DFT results

crystal  symmetry  system  theory  remark  result
InZnNbHf  P4mm  -  LDA  -  density of states within about 0.2 eV of the Fermi level 0.595 states/eV per atom; mean Fermi velocity 3.888 10⁵ m/s
rock-salt TiN  Fm-3m  -  PBEsol+DMFT  -  largest lasting moment of a d shell in the paramagnet 0.084 μB; largest instantaneous moment of a d shell 1.426 μB; mass enhancement of the quasiparticles 1.185
WFe2Ni  P4/mmm  at 2.5 GPa  PBEsol  -  lowest optical phonon at the zone centre (negative if imaginary) 157.9 cm⁻¹
BaCaZn2Ge2  P-3m1  -  HSE06  -  lowest optical phonon at the zone centre (negative if imaginary) 68.10 cm⁻¹
Pd3Rh  I4/mmm  -  LDA+SOC  -  net moment 0.27 μB/atom
Cu2Ca2PAs  P-6m2  uniaxial strain ε = +1.6% along [1-100]  BLYP  -  volume 20.6 Å³/atom
ZnCrF6  R-3  -  GAM  -  volume 13.0 Å³/atom
WTa2SiC4  P3m1  -  r²SCAN  -  density of states within about 0.2 eV of the Fermi level 0.458 states/eV per atom
Zn5CdSSe5  Cm  +1.2% [001]/[010] shear strain  PBEsol  without LO-TO splitting  top optical phonon 307 cm-1
InSbSeTe2  C2/m  uniaxial strain ε = +3% along [010]  rVV10  -  calculated band gap 0.00 eV
PbMnF6  R-3  -  MACE-MPA-0 (machine-learned potential)  -  elastic constant C11 28.49 GPa; elastic constant C12 3.04 GPa; elastic constant C13 10.70 GPa; elastic constant C33 42.97 GPa; elastic constant C44 12.94 GPa
AlWS3O  P-1  -  PET-OMAD-S (machine-learned potential)  -  elastic Debye temperature 384.1 K
Tl2LaRbBr6  R3  -  HSE06  -  calculated band gap 4.76 eV
Sr2AsCl  R-3m  +1% biaxial strain in the (0001) plane  PBEsol+D3  -  calculated band gap 1.46 eV
V2HfS2Se3Te  Cm  -  r2SCAN+D3(BJ)  -  net moment 0.26 μB/atom
AgY2NaSe4  P2/m  under uniaxial strain of -3% in the [010] direction, other dimensions fixed  r²SCAN  without LO-TO splitting  top optical phonon 228 cm-1
NiLaBaO4  I4mm  -  MACE-MPA-0 (machine-learned potential)  -  shear modulus (Hill average) 48.60 GPa; Young's modulus (Hill average) 125.3 GPa; elastic constant C11 199.4 GPa; elastic constant C12 62.79 GPa; elastic constant C13 78.90 GPa; elastic constant C33 100.4 GPa
Hf2V2CN3  Cmmm  -  PBEsol  -  density of states within about 0.2 eV of the Fermi level 0.527 states/eV per atom; shear modulus (Hill average) 175.9 GPa; Young's modulus (Hill average) 434.3 GPa; Poisson's ratio (Hill average) 0.235; longitudinal speed of sound in a polycrystal 7.009 km/s; transverse speed of sound in a polycrystal 4.127 km/s
YEu4Ba  P4/mmm  fixed BaEu4Ca cell  r²SCAN  -  net moment 5.25 μB/atom
TiMoCN  P-6  -  MACE-MPA-0 (machine-learned potential)  -  volume 10.8 Å³/atom
NbGe2  I4/mmm  -  LDA  -  lowest optical phonon at the zone centre (negative if imaginary) 165.2 cm⁻¹
Sc2InAlN4  P2/m  +1.2% uniaxial strain along [100]  HSE06  -  calculated band gap 2.58 eV
Ag2SiS3  Cc  uniaxial strain ε = -1% along [010]  PBEsol  -  lowest optical phonon at the zone centre (negative if imaginary) 27.81 cm⁻¹
Cs4Ag2TaNbSe8  F222  -  PET-MAD-S 1.6 (machine-learned potential)  -  energy of formation -1.15 eV/atom